Calculated properties

1. amorphous multicomponent oxide with In, Ga and Zn cations in a mole ratio of 3:1:2, Zn atom (bonded to 4 O at 1.90 to 2.04 Å), sample 7, generated by quenching, no defect introduced: DFT (r2SCAN) (remark: such values missed their lab check; a learned potential made the glass) ⁶⁷Zn quadrupole coupling constant (C_Q) 14.9 MHz, quadrupolar asymmetry parameter ηQ 0.78
2. clean Si0.75Ge0.25(001)-2×1, band of the Si-Ge stretch of GeH3 bonded to Si (mixed with the motion of the slab's own bonds; one mode per cell) at the reacting site after the step GeH4(g) → GeH3* + H* (at the two atoms of one dimer (bare Si and bare Si)), in-plane cell area of 2.4 nm²: DFT-PBEsol (remark: the product may have lower forms) mean length of the bonds involved in the stretch 2.376 Å
3. sinoite (Si2ON2), copper substitutional on silicon (CuSi): hybrid DFT (HSE06) (remark: less sure for a partly filled d or f shell; the host's gap may be too narrow; this method missed its lab check) (-2/-3) triple acceptor level above the valence band 5.62 eV, (-2/-3) triple acceptor level below the conduction band 0.97 eV
4. rock salt TiN: RPBE//rev-vdW-DF2 (remark: not checked against measurements) formation energy -1.52 eV per atom; vs observed: formation enthalpy = -336 kJ/mol (NaCl type, 298 K)
5. a-Si3N4 with 4.3 NH2/nm² and 4.3 NH/nm², reaction N-H* + Ru(EtCp)2 → N-Ru(EtCp)* + EtCpH (Ru(EtCp)2 = bis(ethylcyclopentadienyl)ruthenium) at a full inhibitor layer of trichloro(propyl)silane (bound by Si(nPr)Cl3 + H* → SiC3H7Cl2* + HCl; 2.6 per nm²), 1.16 nm² periodic slab, gas held at 10 Pa: transition-state theory on optB88-vdW//r²SCAN+rVV10 (remark: not checked against measurements; a higher saddle may lie on the way; its edge-sharing tetrahedra may be unusually reactive; one patch of a glass that a learned potential made; the slab has a lower form; with estimated vibrations) activation energy of the reaction from the adsorbed state, from the local Arrhenius slope at 250 °C 3.93 eV, log10(k/s⁻¹) from the adsorbed state at 250 °C -24.9, log10 of the rate constant of the reverse reaction in s⁻¹ at 250 °C 2.9, log10 of the reaction probability per impingement at T = 250 °C -32.9
6. clean (0001) surface of ruthenium, benzotriazole adsorbed, A = 1.01 nm² per cell: r²SCAN+rVV10 d(N_ads–Ru_surf), shortest 2.11 Å, d(C_ads–Ru_surf), shortest 2.19 Å, greatest lengthening of any nitrogen–nitrogen bond in the molecule upon adsorption 10 %, net Bader charge of the adsorbed molecule -0.93 e
7. Si0.5Ge0.5(100)-(2×1), with one F on each dimer atom, etch step F2(g) → F (on a further Ge) + F (on the site's own Ge), with none of the surface's bonds parted (the first reaction of F2 near the Ge-Si dimer bond of (*Ge)2(*SiF)GeF), 1.22 nm² cell: r²SCAN+rVV10 (remark: a structure isn't fully relaxed; its electronic state is in doubt; one random arrangement of the alloy) ΔE_ZPE for the reaction, from isolated reactants to product 0.03 eV
8. a-Al2O3 on monolayer WSe2, model's 9 O atoms bonded to two Al in the amorphous Al2O3 in a stack: PBEsol on HSE06+D3(BJ) geometries (remark: atoms' shifts narrowly missed their lab check; one small model of the interface) average initial-state binding-energy shift ΔEB of the O 1s level from its mean in the interior of the amorphous Al2O3 -1.03 eV, lowest initial-state O 1s BE shift with respect to the average line position inside the a-Al2O3 -1.56 eV, maximum initial-state O 1s XPS chemical shift, measured from the mean peak position inside the amorphous Al2O3 -0.24 eV
9. NiCl2(10-14), reaction Ni* + CNCH3(g) → Ni(CNCH3)* at a top Ni atom (originally bonded to 5 Cl), 1.44 nm² cell: r²SCAN+rVV10 (remark: not checked against measurements) reaction energy of the ligand's uptake -1.20 eV
10. pristine rhodium (111) substrate, Cl atom (bonded to Al, and to Rh of the surface) of intact adsorbed AlMe2Cl, adsorption density 1.01 nm⁻²: RPBE ΔSCF on r²SCAN+rVV10 geometries (remark: not checked against measurements; partly dissociated, with a bond stretched by over 18%; at best metastable, as a reacted form is lower) core-level Cl 2p3/2 binding-energy shift (relative to Cl bonded to Al in gaseous AlMe2Cl, after adding the adsorbate-free surface's work function) -1.78 eV
11. the gas-phase reaction SnCl3(NC4H8) → SnCl3 + NC4H8, NC4H8: pyrrolidino: ωB97M(2)//PBE0-D3(BJ) (remark: not checked against measurements) DH_298 (bond dissociation enthalpy) 253.7 kJ/mol
12. reaction O2* → 2 O* on Ir(111) precovered with 1.2 (MeCp) per nm², in-plane cell area 1.61 nm²: harmonic transition-state theory on rev-vdW-DF2 (remark: this method missed its lab check on clean surfaces' barriers; any barrier to entering the layer is left out) decadic logarithm of the reactive sticking coefficient at 300 °C in the absence of blocking by the layer 0.0
13. C (Fd-3m, No. 227), substitutional Si on the C site at the (111) intrinsic stacking fault, defect charge of 0: PBEsol on rescaled r²SCAN geometries (VASP) (remark: not checked against measurements) segregation energy at the site closest to the fault plane (negative = bound) -0.394 eV
14. the La adatom on Si-terminated ThSi2-type LaSi2(101), ideal cut: DFT-PBEsol (remark: the same calculation in r2SCAN missed its lab check on pure metals' adatoms; its lowest form is Si vacancy plus Si adatom plus La adatom; a lower path may exist; a lower form of the defect may exist; another, rearranged cut of this plane is lower; this ideal face wouldn't be stable in equilibrium) diffusion barrier across [010] measured from the lowest-energy metastable state on the pathway 1.77 eV, energy of the saddle point for diffusion perpendicular to [010] with respect to the unreconstructed defect 1.53 eV
15. the aqueous cleavage of the B-O bond of [B(OH)F2-OSiH3]⁻ (a cluster model of borosilicate glass) by HF2⁻, 3 further explicit waters, etchant at 1 mol/L, dissociative path: PBE0-D3(BJ)/SMD//B3LYP-D4 (remark: this method missed its lab check; in ωB97M-V/SMD it lies below a neighboring minimum, so is no barrier from that side; continuum solvation is poor at so high a charge) Gibbs energy of the first transition state relative to the separated reactants (B-O breaks and H transfer, 25 °C) 87.4 kJ/mol
16. the gas-phase dissociative electron attachment e⁻ + SiHMe → SiH + CH3⁻: PBE0-D3(BJ)//ωB97X-D3(BJ) (remark: not checked against measurements) thermochemical threshold at 0 K 3.12 eV